Relaxed structures from a DFT study of these cases:
- the reaction Sn(SCH3)2* + F* + CH3SH(g) → Sn(SCH3)3* + HF(g) at a top Sn atom (originally bonded to 5 O and 1 F) on fluorinated rutile SnO2(110), with 9.3 F per nm²
- the reaction Sn(SCH3)3* + F* → Sn vacancy + SnF(SCH3)3(g) at a top Sn atom (originally bonded to 5 O and 1 F) on fluorinated rutile SnO2(110), with 9.3 F per nm²
- the reaction Sn* + 4 F* → Sn vacancy + SnF4(g) at a top Sn atom (originally bonded to 5 O and 1 F) on fluorinated rutile SnO2(110), with 9.3 F per nm²
- the reaction Sn* + 4 F* + 3 CH3SH(g) → Sn vacancy + SnF(SCH3)3(g) + 3 HF(g) at a top Sn atom (originally bonded to 5 O and 1 F) on fluorinated rutile SnO2(110), with 9.3 F per nm²
- a top Sn atom (originally bonded to 5 O and 1 F) carrying 2 SCH3 (the surface has 2 F fewer) on fluorinated rutile SnO2(110), with 9.3 F per nm²
- a top Sn atom (originally bonded to 5 O and 1 F) carrying 3 SCH3 (the surface has 3 F fewer) on fluorinated rutile SnO2(110), with 9.3 F per nm²

They can include metastable forms and reference structures, such as a clean host or a free molecule. Learned potentials proposed many of the starting structures, and made any amorphous part.

A slab (C3F21H9O84S3Sn48), relaxed in r2SCAN+rVV10 with the first 78 atoms held:
168
Lattice="11.7086 0 0 4.0184 10.9974 0 0 0 35" pbc="T T F"
F 2.622 1.834 6.001
F 5.241 3.667 6.001
F 7.865 5.499 6.001
F 10.487 7.33 6.001
F 13.108 9.16 6
F 4.019 10.996 6
F 7.162 0.92 6.77
F 9.783 2.751 6.77
F 12.404 4.586 6.769
F 3.317 6.419 6.77
F 5.939 8.251 6.77
F 8.559 10.085 6.769
Sn 11.705 0.003 7.896
Sn 2.618 1.837 7.897
Sn 5.239 3.67 7.898
Sn 7.86 5.502 7.898
Sn 10.481 7.336 7.897
Sn 13.102 9.168 7.897
O 9.626 0.187 8.003
O 4.697 1.655 8.011
O 12.247 2.02 8.004
O 7.318 3.487 8.01
O 3.159 3.853 8.006
O 9.939 5.321 8.011
O 5.781 5.686 8.006
O 12.56 7.154 8.012
O 8.402 7.519 8.005
O 3.473 8.987 8.01
O 11.023 9.352 8.005
O 6.094 10.82 8.011
Sn 5.851 0.004 8.1
Sn 8.472 1.837 8.101
Sn 11.093 3.67 8.098
Sn 13.714 5.503 8.1
Sn 4.627 7.336 8.1
Sn 7.248 9.169 8.099
O 7.161 0.921 9.353
O 9.782 2.755 9.352
O 12.402 4.587 9.352
O 3.316 6.42 9.352
O 5.937 8.254 9.352
O 8.558 10.087 9.352
O 11.704 0.006 9.982
O 2.617 1.838 9.983
O 5.239 3.671 9.983
O 7.86 5.503 9.983
O 10.481 7.336 9.983
O 13.102 9.17 9.983
Sn 1.308 0.92 11.277
Sn 3.929 2.753 11.277
Sn 6.55 4.586 11.278
Sn 9.171 6.419 11.278
Sn 11.792 8.252 11.277
Sn 14.413 10.085 11.277
O 9.217 0.772 11.363
Sn 7.162 0.921 11.416
O 5.106 1.071 11.364
O 11.839 2.604 11.364
Sn 9.783 2.753 11.415
O 7.727 2.903 11.363
O 2.751 4.437 11.364
Sn 12.404 4.586 11.414
O 10.348 4.736 11.364
O 5.373 6.27 11.362
Sn 3.317 6.42 11.415
O 12.969 6.569 11.362
O 7.994 8.103 11.363
Sn 5.938 8.252 11.415
O 3.882 8.402 11.363
O 10.614 9.936 11.362
Sn 8.559 10.085 11.415
O 6.503 10.235 11.362
O 11.706 0.004 12.594
O 2.618 1.837 12.595
O 5.239 3.671 12.595
O 7.86 5.504 12.595
O 10.482 7.336 12.595
O 13.102 9.169 12.594
O 7.152 0.919 13.396
O 12.415 4.594 13.448
O 9.773 2.74 13.451
O 3.296 6.444 13.459
O 5.914 8.278 13.454
O 8.559 10.122 13.459
Sn 11.689 0.005 14.635
Sn 2.625 1.847 14.629
Sn 7.851 5.517 14.636
Sn 13.084 9.185 14.649
O 9.654 0.149 14.65
O 4.665 1.703 14.708
O 12.274 1.983 14.711
O 7.298 3.538 14.654
Sn 5.252 3.677 14.668
Sn 11.093 3.669 14.717
O 3.184 3.828 14.703
O 9.926 5.354 14.69
O 5.788 5.665 14.665
Sn 10.472 7.335 14.652
O 8.425 7.507 14.654
Sn 7.251 9.181 14.742
O 11.041 9.299 14.685
O 6.053 10.86 14.74
Sn 5.897 0.04 14.774
Sn 8.415 1.814 14.753
Sn 13.713 5.504 14.78
O 12.533 7.193 14.763
Sn 4.626 7.337 14.781
O 3.435 9.02 14.762
O 7.199 0.885 16.016
O 9.804 2.691 16.011
O 8.58 10.113 16.034
O 12.393 4.543 16.059
O 3.31 6.413 16.068
O 5.954 8.267 16.065
O 11.583 0.068 16.747
O 2.644 1.839 16.716
O 7.863 5.54 16.656
O 5.284 3.691 16.752
O 10.396 7.391 16.755
O 13.029 9.275 16.78
Sn 1.285 0.954 17.923
Sn 3.984 2.746 17.965
Sn 9.657 2.93 17.972
O 2.746 4.372 18.043
O 5.364 6.268 18.028
Sn 9.076 6.439 18.049
O 12.935 6.58 18.011
Sn 11.749 8.238 17.986
O 3.876 8.381 18.035
Sn 14.461 9.974 18.026
Sn 8.511 10.151 18.036
O 6.466 10.297 18.01
Sn 6.621 4.643 18.084
Sn 12.408 4.576 18.142
O 10.356 4.8 18.062
Sn 3.318 6.366 18.14
O 8.015 8.192 18.096
O 11.75 2.563 18.151
O 7.725 2.987 18.163
Sn 5.957 8.234 18.153
O 5.039 1.077 18.42
O 10.56 9.864 18.453
S 9.19 0.789 19.261
F 2.521 1.894 19.293
F 5.07 3.83 19.311
O 7.836 5.622 19.327
F 10.53 7.249 19.335
F 4.239 10.849 19.31
F 13.143 8.927 19.362
Sn 6.446 0.263 20.036
F 3.25 6.415 20.05
F 12.33 4.533 20.064
F 5.902 8.392 20.058
F 8.604 10.259 20.142
H 10.954 1.563 20.727
C 10.045 0.986 20.866
S 6.772 2.402 21.117
H 14.275 10.993 21.26
H 9.324 1.503 21.497
H 11.431 7.719 21.547
H 9.734 8.287 21.532
H 4.428 2.504 21.751
C 10.705 8.38 22.01
S 11.287 10.103 21.987
C 5.366 2.33 22.274
H 5.347 1.385 22.815
H 5.533 3.147 22.975
H 10.606 8.13 23.066

A slab (C3F21H9O84S3Sn48), relaxed in r2SCAN+rVV10 with the first 78 atoms held:
168
Lattice="11.7086 0 0 4.0184 10.9974 0 0 0 35" pbc="T T F"
F 2.622 1.834 6.001
F 5.241 3.667 6.001
F 7.865 5.499 6.001
F 10.487 7.33 6.001
F 13.108 9.16 6
F 4.019 10.996 6
F 7.162 0.92 6.77
F 9.783 2.751 6.77
F 12.404 4.586 6.769
F 3.317 6.419 6.77
F 5.939 8.251 6.77
F 8.559 10.085 6.769
Sn 11.705 0.003 7.896
Sn 2.618 1.837 7.897
Sn 5.239 3.67 7.898
Sn 7.86 5.502 7.898
Sn 10.481 7.336 7.897
Sn 13.102 9.168 7.897
O 9.626 0.187 8.003
O 4.697 1.655 8.011
O 12.247 2.02 8.004
O 7.318 3.487 8.01
O 3.159 3.853 8.006
O 9.939 5.321 8.011
O 5.781 5.686 8.006
O 12.56 7.154 8.012
O 8.402 7.519 8.005
O 3.473 8.987 8.01
O 11.023 9.352 8.005
O 6.094 10.82 8.011
Sn 5.851 0.004 8.1
Sn 8.472 1.837 8.101
Sn 11.093 3.67 8.098
Sn 13.714 5.503 8.1
Sn 4.627 7.336 8.1
Sn 7.248 9.169 8.099
O 7.161 0.921 9.353
O 9.782 2.755 9.352
O 12.402 4.587 9.352
O 3.316 6.42 9.352
O 5.937 8.254 9.352
O 8.558 10.087 9.352
O 11.704 0.006 9.982
O 2.617 1.838 9.983
O 5.239 3.671 9.983
O 7.86 5.503 9.983
O 10.481 7.336 9.983
O 13.102 9.17 9.983
Sn 1.308 0.92 11.277
Sn 3.929 2.753 11.277
Sn 6.55 4.586 11.278
Sn 9.171 6.419 11.278
Sn 11.792 8.252 11.277
Sn 14.413 10.085 11.277
O 9.217 0.772 11.363
Sn 7.162 0.921 11.416
O 5.106 1.071 11.364
O 11.839 2.604 11.364
Sn 9.783 2.753 11.415
O 7.727 2.903 11.363
O 2.751 4.437 11.364
Sn 12.404 4.586 11.414
O 10.348 4.736 11.364
O 5.373 6.27 11.362
Sn 3.317 6.42 11.415
O 12.969 6.569 11.362
O 7.994 8.103 11.363
Sn 5.938 8.252 11.415
O 3.882 8.402 11.363
O 10.614 9.936 11.362
Sn 8.559 10.085 11.415
O 6.503 10.235 11.362
O 11.706 0.004 12.594
O 2.618 1.837 12.595
O 5.239 3.671 12.595
O 7.86 5.504 12.595
O 10.482 7.336 12.595
O 13.102 9.169 12.594
O 7.151 0.919 13.395
O 9.775 2.74 13.452
O 12.414 4.594 13.451
O 3.297 6.445 13.46
O 5.912 8.277 13.452
O 8.559 10.123 13.455
Sn 11.688 0.005 14.632
Sn 2.624 1.849 14.634
Sn 7.855 5.517 14.632
Sn 13.082 9.184 14.649
O 9.653 0.149 14.651
O 4.664 1.703 14.707
Sn 8.415 1.815 14.747
O 12.271 1.984 14.711
O 7.298 3.539 14.657
Sn 5.25 3.676 14.67
Sn 11.094 3.67 14.721
O 3.184 3.83 14.695
O 9.93 5.353 14.685
O 5.791 5.665 14.673
Sn 10.472 7.335 14.656
O 8.427 7.505 14.651
Sn 7.251 9.181 14.734
O 11.041 9.3 14.684
O 6.052 10.862 14.743
Sn 5.897 0.042 14.776
Sn 13.712 5.503 14.78
O 12.533 7.192 14.761
Sn 4.625 7.337 14.783
O 3.434 9.02 14.765
O 7.202 0.891 16.014
O 9.794 2.699 16.016
O 8.579 10.105 16.022
O 12.399 4.539 16.069
O 3.307 6.411 16.07
O 5.955 8.271 16.059
O 11.573 0.079 16.744
O 2.633 1.861 16.72
O 7.891 5.534 16.651
O 5.278 3.69 16.751
O 10.407 7.379 16.761
O 13.025 9.264 16.78
Sn 1.285 0.957 17.92
Sn 4.002 2.73 17.998
Sn 9.653 2.944 17.973
Sn 6.623 4.659 18.042
O 5.368 6.276 18.008
O 12.943 6.568 18.029
Sn 11.753 8.22 18.003
O 3.881 8.385 18.022
Sn 14.459 9.975 18.01
Sn 8.514 10.159 18.023
O 6.46 10.299 18.014
O 2.769 4.365 18.074
O 10.363 4.806 18.079
Sn 3.326 6.367 18.142
Sn 9.082 6.449 18.067
Sn 5.959 8.241 18.148
O 8.016 8.197 18.077
O 11.731 2.557 18.156
O 7.728 3.004 18.228
Sn 12.421 4.563 18.154
O 5.029 1.059 18.378
O 10.578 9.862 18.412
S 9.154 0.8 19.291
F 2.501 1.888 19.299
F 5.17 3.81 19.315
O 7.821 5.629 19.32
F 13.19 8.93 19.344
F 4.205 10.86 19.302
F 10.521 7.26 19.359
Sn 6.502 0.075 20.121
F 12.336 4.497 20.072
F 3.289 6.424 20.051
F 5.902 8.386 20.054
F 8.64 10.163 20.138
H 7.573 3.227 20.659
H 10.917 1.588 20.75
C 10.029 0.976 20.887
H 14.3 10.984 21.254
S 5.708 1.891 21.487
H 9.317 1.451 21.558
C 7.055 3.109 21.608
S 11.57 9.53 21.661
H 6.566 4.057 21.83
H 7.742 2.857 22.413
H 9.337 9.048 22.497
C 10.231 9.516 22.902
H 10.013 10.521 23.259
H 10.615 8.915 23.726

A slab (C3F21H9O84S3Sn48), relaxed in r2SCAN+rVV10 with the first 78 atoms held:
168
Lattice="11.7086 0 0 4.0184 10.9974 0 0 0 35" pbc="T T F"
F 2.622 1.834 6.001
F 5.241 3.667 6.001
F 7.865 5.499 6.001
F 10.487 7.33 6.001
F 13.108 9.16 6
F 4.019 10.996 6
F 7.162 0.92 6.77
F 9.783 2.751 6.77
F 12.404 4.586 6.769
F 3.317 6.419 6.77
F 5.939 8.251 6.77
F 8.559 10.085 6.769
Sn 11.705 0.003 7.896
Sn 2.618 1.837 7.897
Sn 5.239 3.67 7.898
Sn 7.86 5.502 7.898
Sn 10.481 7.336 7.897
Sn 13.102 9.168 7.897
O 9.626 0.187 8.003
O 4.697 1.655 8.011
O 12.247 2.02 8.004
O 7.318 3.487 8.01
O 3.159 3.853 8.006
O 9.939 5.321 8.011
O 5.781 5.686 8.006
O 12.56 7.154 8.012
O 8.402 7.519 8.005
O 3.473 8.987 8.01
O 11.023 9.352 8.005
O 6.094 10.82 8.011
Sn 5.851 0.004 8.1
Sn 8.472 1.837 8.101
Sn 11.093 3.67 8.098
Sn 13.714 5.503 8.1
Sn 4.627 7.336 8.1
Sn 7.248 9.169 8.099
O 7.161 0.921 9.353
O 9.782 2.755 9.352
O 12.402 4.587 9.352
O 3.316 6.42 9.352
O 5.937 8.254 9.352
O 8.558 10.087 9.352
O 11.704 0.006 9.982
O 2.617 1.838 9.983
O 5.239 3.671 9.983
O 7.86 5.503 9.983
O 10.481 7.336 9.983
O 13.102 9.17 9.983
Sn 1.308 0.92 11.277
Sn 3.929 2.753 11.277
Sn 6.55 4.586 11.278
Sn 9.171 6.419 11.278
Sn 11.792 8.252 11.277
Sn 14.413 10.085 11.277
O 9.217 0.772 11.363
Sn 7.162 0.921 11.416
O 5.106 1.071 11.364
O 11.839 2.604 11.364
Sn 9.783 2.753 11.415
O 7.727 2.903 11.363
O 2.751 4.437 11.364
Sn 12.404 4.586 11.414
O 10.348 4.736 11.364
O 5.373 6.27 11.362
Sn 3.317 6.42 11.415
O 12.969 6.569 11.362
O 7.994 8.103 11.363
Sn 5.938 8.252 11.415
O 3.882 8.402 11.363
O 10.614 9.936 11.362
Sn 8.559 10.085 11.415
O 6.503 10.235 11.362
O 11.706 0.004 12.594
O 2.618 1.837 12.595
O 5.239 3.671 12.595
O 7.86 5.504 12.595
O 10.482 7.336 12.595
O 13.102 9.169 12.594
O 7.152 0.918 13.394
O 9.776 2.739 13.45
O 12.417 4.593 13.45
O 3.298 6.442 13.46
O 5.913 8.275 13.453
O 8.559 10.121 13.457
Sn 11.688 0.005 14.633
Sn 2.628 1.846 14.634
Sn 7.854 5.518 14.629
O 9.653 0.148 14.652
O 4.667 1.703 14.701
Sn 8.414 1.814 14.743
O 12.276 1.983 14.717
O 7.296 3.538 14.656
Sn 5.249 3.675 14.67
Sn 11.097 3.67 14.717
O 3.184 3.828 14.699
O 9.929 5.353 14.685
O 5.789 5.662 14.675
Sn 10.474 7.335 14.658
O 8.428 7.507 14.655
Sn 7.25 9.18 14.738
Sn 13.082 9.183 14.654
O 11.041 9.3 14.683
O 6.052 10.86 14.741
Sn 5.898 0.04 14.772
Sn 13.713 5.503 14.78
O 12.534 7.191 14.758
Sn 4.623 7.335 14.783
O 3.433 9.019 14.765
O 7.199 0.893 16.012
O 9.798 2.694 16.002
O 8.573 10.124 16.025
O 12.4 4.54 16.067
O 3.305 6.409 16.073
O 5.954 8.264 16.06
O 7.88 5.534 16.646
O 11.579 0.073 16.744
O 2.659 1.842 16.727
O 5.27 3.683 16.759
O 10.412 7.383 16.762
O 13.024 9.264 16.789
Sn 1.288 0.953 17.919
Sn 3.999 2.729 18.01
Sn 9.651 2.931 17.954
Sn 6.617 4.654 18.04
O 5.357 6.263 18.022
O 12.935 6.571 18.036
Sn 11.746 8.232 18.024
O 3.882 8.381 18.02
Sn 14.463 9.974 18.017
Sn 8.51 10.158 18.023
O 6.461 10.296 18.003
O 11.741 2.555 18.141
O 2.766 4.365 18.084
O 10.356 4.795 18.067
Sn 3.315 6.371 18.146
Sn 9.08 6.444 18.053
Sn 5.96 8.233 18.149
O 8.013 8.192 18.063
O 7.723 3.004 18.197
Sn 12.414 4.565 18.153
O 10.556 9.865 18.416
O 5.053 1.067 18.463
S 9.164 0.806 19.266
F 2.507 1.885 19.301
F 5.178 3.746 19.346
O 7.816 5.631 19.309
F 10.513 7.235 19.35
F 4.219 10.858 19.309
F 13.192 8.936 19.361
Sn 6.428 0.118 20.13
F 12.318 4.484 20.071
F 3.274 6.434 20.057
F 5.89 8.382 20.052
F 8.56 10.19 20.113
H 7.675 3.363 20.478
H 10.918 1.797 20.619
C 10.07 1.147 20.82
H 10.405 0.209 21.249
C 7.147 3.408 21.426
H 6.379 4.173 21.369
H 9.341 1.629 21.471
S 10.989 9.268 21.613
S 6.388 1.81 21.846
H 7.85 3.639 22.226
H 13.337 9.472 22.154
C 12.403 9.767 22.629
H 12.379 10.832 22.85
H 12.301 9.216 23.564

A slab (C3F21H9O84S3Sn48), relaxed in r2SCAN+rVV10 with the first 78 atoms held:
168
Lattice="11.7086 0 0 4.0184 10.9974 0 0 0 35" pbc="T T F"
F 2.622 1.834 6.001
F 5.241 3.667 6.001
F 7.865 5.499 6.001
F 10.487 7.33 6.001
F 13.108 9.16 6
F 4.019 10.996 6
F 7.162 0.92 6.77
F 9.783 2.751 6.77
F 12.404 4.586 6.769
F 3.317 6.419 6.77
F 5.939 8.251 6.77
F 8.559 10.085 6.769
Sn 11.705 0.003 7.896
Sn 2.618 1.837 7.897
Sn 5.239 3.67 7.898
Sn 7.86 5.502 7.898
Sn 10.481 7.336 7.897
Sn 13.102 9.168 7.897
O 9.626 0.187 8.003
O 4.697 1.655 8.011
O 12.247 2.02 8.004
O 7.318 3.487 8.01
O 3.159 3.853 8.006
O 9.939 5.321 8.011
O 5.781 5.686 8.006
O 12.56 7.154 8.012
O 8.402 7.519 8.005
O 3.473 8.987 8.01
O 11.023 9.352 8.005
O 6.094 10.82 8.011
Sn 5.851 0.004 8.1
Sn 8.472 1.837 8.101
Sn 11.093 3.67 8.098
Sn 13.714 5.503 8.1
Sn 4.627 7.336 8.1
Sn 7.248 9.169 8.099
O 7.161 0.921 9.353
O 9.782 2.755 9.352
O 12.402 4.587 9.352
O 3.316 6.42 9.352
O 5.937 8.254 9.352
O 8.558 10.087 9.352
O 11.704 0.006 9.982
O 2.617 1.838 9.983
O 5.239 3.671 9.983
O 7.86 5.503 9.983
O 10.481 7.336 9.983
O 13.102 9.17 9.983
Sn 1.308 0.92 11.277
Sn 3.929 2.753 11.277
Sn 6.55 4.586 11.278
Sn 9.171 6.419 11.278
Sn 11.792 8.252 11.277
Sn 14.413 10.085 11.277
O 9.217 0.772 11.363
Sn 7.162 0.921 11.416
O 5.106 1.071 11.364
O 11.839 2.604 11.364
Sn 9.783 2.753 11.415
O 7.727 2.903 11.363
O 2.751 4.437 11.364
Sn 12.404 4.586 11.414
O 10.348 4.736 11.364
O 5.373 6.27 11.362
Sn 3.317 6.42 11.415
O 12.969 6.569 11.362
O 7.994 8.103 11.363
Sn 5.938 8.252 11.415
O 3.882 8.402 11.363
O 10.614 9.936 11.362
Sn 8.559 10.085 11.415
O 6.503 10.235 11.362
O 11.706 0.004 12.594
O 2.618 1.837 12.595
O 5.239 3.671 12.595
O 7.86 5.504 12.595
O 10.482 7.336 12.595
O 13.102 9.169 12.594
O 7.145 0.888 13.401
O 9.784 2.724 13.458
O 12.426 4.574 13.453
O 3.315 6.424 13.457
O 5.944 8.273 13.458
O 8.573 10.111 13.476
Sn 2.628 1.836 14.617
O 7.297 3.529 14.62
Sn 5.256 3.673 14.645
O 9.929 5.331 14.636
Sn 7.864 5.505 14.625
Sn 13.093 9.175 14.648
Sn 15.712 10.995 14.631
O 9.657 0.146 14.661
O 4.671 1.706 14.707
Sn 8.412 1.803 14.724
O 12.267 1.981 14.72
Sn 11.093 3.661 14.728
O 3.188 3.824 14.726
O 5.803 5.659 14.693
O 12.543 7.182 14.725
Sn 10.481 7.315 14.657
O 8.432 7.491 14.699
O 3.447 9.015 14.729
O 11.048 9.285 14.726
O 6.053 10.86 14.727
Sn 5.899 0.026 14.825
Sn 13.716 5.502 14.777
Sn 4.64 7.34 14.769
Sn 7.273 9.19 14.783
O 7.203 0.938 16.028
O 9.741 2.719 16.04
O 12.379 4.554 16.07
O 3.309 6.424 16.061
O 5.953 8.266 16.06
O 8.561 10.169 16.089
O 11.597 0.053 16.742
O 2.633 1.834 16.688
O 5.303 3.69 16.734
O 7.945 5.398 16.651
O 10.467 7.209 16.738
O 13.101 9.209 16.753
Sn 1.325 0.9 17.923
Sn 3.927 2.785 17.892
Sn 9.671 2.848 18.001
O 2.757 4.399 18.025
Sn 6.601 4.682 18.01
O 5.373 6.275 17.992
O 8.05 8.136 18.011
Sn 11.739 8.229 17.965
O 3.926 8.373 18.042
Sn 14.487 9.942 18.004
O 6.541 10.29 17.978
O 11.793 2.529 18.111
Sn 12.405 4.557 18.149
Sn 3.321 6.399 18.13
Sn 9.106 6.409 18.06
O 12.94 6.566 18.052
Sn 6.015 8.262 18.147
O 10.328 4.71 18.16
O 10.639 9.824 18.167
Sn 8.678 10.113 18.155
O 5.092 1.224 18.449
O 7.621 2.9 18.399
S 9.316 0.803 19.317
F 2.546 1.909 19.261
F 5.137 3.743 19.303
O 7.831 5.56 19.294
F 10.523 7.222 19.348
F 13.21 8.934 19.325
F 4.276 10.793 19.306
Sn 6.573 1.653 19.829
F 3.341 6.335 20.044
F 12.388 4.45 20.067
F 5.918 8.272 20.055
F 8.344 10.156 20.057
H 11.135 1.706 20.657
C 10.226 1.147 20.865
H 6.603 5.318 21.091
S 11.136 10.684 21.163
H 10.442 0.186 21.322
H 9.525 1.714 21.477
H 4.978 4.689 21.531
S 6.705 2.994 21.826
C 6.037 4.686 21.77
H 8.915 10.57 22.101
C 9.917 10.659 22.509
H 6.178 5.042 22.792
H 10.156 9.748 23.059
H 6.003 0.527 23.156

A slab (C3F21H9O84S3Sn48), relaxed in r2SCAN+rVV10 with the first 78 atoms held:
168
Lattice="11.7086 0 0 4.0184 10.9974 0 0 0 35" pbc="T T F"
F 2.622 1.834 6.001
F 5.241 3.667 6.001
F 7.865 5.499 6.001
F 10.487 7.33 6.001
F 13.108 9.16 6
F 4.019 10.996 6
F 7.162 0.92 6.77
F 9.783 2.751 6.77
F 12.404 4.586 6.769
F 3.317 6.419 6.77
F 5.939 8.251 6.77
F 8.559 10.085 6.769
Sn 11.705 0.003 7.896
Sn 2.618 1.837 7.897
Sn 5.239 3.67 7.898
Sn 7.86 5.502 7.898
Sn 10.481 7.336 7.897
Sn 13.102 9.168 7.897
O 9.626 0.187 8.003
O 4.697 1.655 8.011
O 12.247 2.02 8.004
O 7.318 3.487 8.01
O 3.159 3.853 8.006
O 9.939 5.321 8.011
O 5.781 5.686 8.006
O 12.56 7.154 8.012
O 8.402 7.519 8.005
O 3.473 8.987 8.01
O 11.023 9.352 8.005
O 6.094 10.82 8.011
Sn 5.851 0.004 8.1
Sn 8.472 1.837 8.101
Sn 11.093 3.67 8.098
Sn 13.714 5.503 8.1
Sn 4.627 7.336 8.1
Sn 7.248 9.169 8.099
O 7.161 0.921 9.353
O 9.782 2.755 9.352
O 12.402 4.587 9.352
O 3.316 6.42 9.352
O 5.937 8.254 9.352
O 8.558 10.087 9.352
O 11.704 0.006 9.982
O 2.617 1.838 9.983
O 5.239 3.671 9.983
O 7.86 5.503 9.983
O 10.481 7.336 9.983
O 13.102 9.17 9.983
Sn 1.308 0.92 11.277
Sn 3.929 2.753 11.277
Sn 6.55 4.586 11.278
Sn 9.171 6.419 11.278
Sn 11.792 8.252 11.277
Sn 14.413 10.085 11.277
O 9.217 0.772 11.363
Sn 7.162 0.921 11.416
O 5.106 1.071 11.364
O 11.839 2.604 11.364
Sn 9.783 2.753 11.415
O 7.727 2.903 11.363
O 2.751 4.437 11.364
Sn 12.404 4.586 11.414
O 10.348 4.736 11.364
O 5.373 6.27 11.362
Sn 3.317 6.42 11.415
O 12.969 6.569 11.362
O 7.994 8.103 11.363
Sn 5.938 8.252 11.415
O 3.882 8.402 11.363
O 10.614 9.936 11.362
Sn 8.559 10.085 11.415
O 6.503 10.235 11.362
O 11.706 0.004 12.594
O 2.618 1.837 12.595
O 5.239 3.671 12.595
O 7.86 5.504 12.595
O 10.482 7.336 12.595
O 13.102 9.169 12.594
O 7.162 0.923 13.403
O 9.774 2.72 13.458
O 12.407 4.575 13.46
O 3.325 6.404 13.46
O 5.939 8.265 13.461
O 8.575 10.102 13.475
Sn 2.62 1.839 14.631
Sn 5.249 3.67 14.611
Sn 7.866 5.517 14.644
Sn 10.488 7.322 14.625
Sn 4.02 10.987 14.637
O 9.667 0.131 14.722
O 4.658 1.7 14.683
O 12.276 1.976 14.713
O 7.303 3.552 14.69
Sn 11.082 3.653 14.743
O 3.175 3.822 14.704
O 9.91 5.336 14.667
O 5.811 5.671 14.712
O 12.55 7.168 14.673
O 8.424 7.497 14.685
O 3.445 9.006 14.708
Sn 13.088 9.163 14.654
O 11.043 9.298 14.677
O 6.081 10.855 14.698
Sn 5.894 0.033 14.79
Sn 8.431 1.806 14.784
Sn 13.71 5.495 14.786
Sn 4.628 7.341 14.769
Sn 7.267 9.182 14.767
O 7.145 0.942 16.016
O 9.794 2.722 16.047
O 12.376 4.551 16.093
O 3.323 6.416 16.08
O 5.936 8.297 16.081
O 8.561 10.132 16.108
O 5.215 3.729 16.648
O 2.644 1.818 16.725
O 7.878 5.576 16.746
O 10.494 7.262 16.653
O 13.082 9.073 16.742
O 4.073 10.95 16.715
F 7.742 3.064 17.796
Sn 3.944 2.813 17.924
Sn 6.489 4.675 17.899
F 10.668 9.855 17.908
Sn 14.382 10.077 17.945
Sn 1.324 0.905 17.971
Sn 9.228 6.434 18.049
Sn 11.788 8.111 18.005
Sn 9.759 2.601 18.065
O 2.759 4.402 18.096
O 5.367 6.307 18.067
O 12.979 6.498 18.069
O 8.005 8.123 18.102
Sn 5.933 8.298 18.15
O 3.852 8.444 18.11
Sn 8.614 10.106 18.138
O 9.323 0.703 18.202
O 11.836 2.516 18.151
Sn 12.369 4.534 18.179
O 10.256 4.601 18.194
Sn 3.305 6.425 18.153
O 6.547 10.298 18.216
O 5.006 1.134 18.377
O 5.435 3.545 19.237
F 2.567 1.896 19.324
F 7.807 5.47 19.309
O 10.49 7.333 19.28
F 13.064 9.132 19.303
F 4.105 10.941 19.319
F 12.379 4.452 20.102
F 3.346 6.386 20.072
F 5.983 8.237 20.08
Sn 5.996 1.726 20.151
S 8.488 2.099 20.501
S 9.471 10.161 20.545
H 3.289 0.107 21.179
H 3.317 3.908 21.217
H 7.684 4.285 21.271
H 7.38 9.324 21.297
H 4.873 4.728 21.498
C 7.912 10.256 21.488
C 8.391 3.538 21.619
H 9.394 3.967 21.623
C 4.167 4.002 21.888
S 4.948 2.381 22.215
H 8.175 10.353 22.538
H 8.123 3.186 22.612
H 3.814 4.327 22.867
